{"formula": "CaZr₂O₅", "sg": "#15", "xc": "DFT-r2SCAN", "density [g/cm³]": 4.83, "cohesive energy [eV/atom]": 7.00}